First-principles data

Task: estimate the GGA-PBEsol result for PbB2ZrO6 (R-3).
Answer: elastic Debye temperature 411.9 K

Q: What does GGA-PBEsol give for Fe2Co3Ga (P-3m1, no. 164) (ε_biax = +1% in the (0001) plane)?
A: The density of states within about 0.4 eV of the Fermi level is 0.633 states/eV per atom, the spin polarisation near the Fermi level is -39.46 %, the largest spin moment on one atom is 2.770 μB and the mean in-plane stress, positive in tension is 4.411 GPa.

Q: What does optPBE-vdW give for SnGeSSe3 (P21/m, no. 11) (ε_biax = +1.5% in the (100) plane)?
A: The volume is 25.6 Å³ per atom.

Task: estimate the PBEsol+SOC result for Zr2TiCrS8 (P-3m1).
Answer: net magnetic moment 0.18 μB per atom

Task: estimate the HSE result for Zn3STe2 (P3m1, no. 156) (ε_[1-100] = +1%, uniaxial).
Answer: lattice constant a 4.204 Å, lattice constant c 20.51 Å, density 5.148 g/cm³, mean distance to the nearest neighbour 2.503 Å, shortest distance from S to its first shell of neighbours 2.347 Å and longest distance from S to its first shell of neighbours 2.516 Å

Q: What does HSE give for Y2Pt2In (P4/mbm, no. 127) (ε_biax = +3% in the (001) plane)?
A: The volume is 22.7 Å³ per atom.

Q: What does r²SCAN give for Cd2PtSSe2 (P-3m1, no. 164)?
A: The volume is 20.6 Å³ per atom.

Q: What does HSE give for Pt5Cu7 (Cmmm, no. 65)?
A: The density of states within about 0.4 eV of the Fermi level is 0.444 states/eV per atom.

Task: estimate the TASK result for C7H5As (Pc, no. 7).
Answer: calculated band gap 3.00 eV

Q: What does EAM (force field) give for FeCo2Ni (I4/mmm, no. 139)?
A: The elastic constant C44 is 108.1 GPa, the Poisson's ratio (Hill average) is 0.344, the longitudinal speed of sound in a polycrystal is 5.240 km/s, the transverse speed of sound in a polycrystal is 2.553 km/s and the elastic Debye temperature is 381.8 K.

Task: estimate the GGA-PBEsol result for Li3PO4 (Pnma) (remark: doubtful).
Answer: hole mass (harmonic mean over directions) 3.994 m_e

Task: estimate the r²SCAN result for La4Pt2Pd2As3P (C2, no. 5) (ε_biax = -2% in the (001) plane).
Answer: mean in-plane stress, positive in tension -5.816 GPa

Q: What does r2SCAN+D3(BJ) give for Mo3S4Se2 (Cm, no. 8) (remark: doubtful)?
A: The mean electron effective mass is 0.65 electron masses.

Task: estimate the HSE result for BaTa2S6 (C2/m, no. 12) (biaxially strained by +2% in the (100) plane, cell otherwise fixed).
Answer: calculated band gap 2.03 eV

Q: What does HSE give for Mn4Ni5 (I4/mmm, no. 139) (remark: not the ground state)?
A: The net magnetic moment is 2.20 μB per atom.

Q: What does HSE give for CrV2CN2 (Fmmm) (+0.5% biaxial strain in the (001) plane)?
A: The calculated band gap is 0.00 eV.

Q: What does r²SCAN give for Tm2PdPtBi2 (P-4m2, no. 115)?
A: The formation energy is -1.02 eV per atom.

Task: estimate the r²SCAN result for Sn2Cd6S7Se (P3m1, no. 156).
Answer: formation energy -0.61 eV per atom

Task: estimate the vdW-DF-cx result for Ti3PtS8 (P-3m1, no. 164) (remark: doubtful: it includes the strain energy of another functional's geometry).
Answer: formation energy -1.39 eV per atom

Task: estimate the r²SCAN result for carbon ditelluride (Pbcn, no. 60) (ε_biax = -2.4% in the (001) plane).
Answer: calculated smallest direct gap 1.024 eV

Q: What does rVV10 give for Li4H16As3PC4O12 (P1, no. 1) (remark: doubtful: the cell isn't fully relaxed)?
A: The volume is 10.4 Å³ per atom.

Task: estimate the PET-OMAD-S (machine-learned potential) result for CaLiSb2 (I4/mmm, no. 139) (in the CaMgSb2 lattice).
Answer: elastic constant C11 39.39 GPa, elastic constant C12 44.59 GPa, elastic constant C13 21.50 GPa, elastic constant C33 24.65 GPa and elastic constant C44 13.04 GPa

Q: What does PET-OMat-S (machine-learned potential) give for CoNiCuAl2 (P3m1) (at 3 GPa)?
A: The volume is 13.0 Å³ per atom.

Q: What does GGA-PBEsol give for In2Ga3As2P3 (Imm2, no. 44)?
A: The volume is 23.1 Å³ per atom.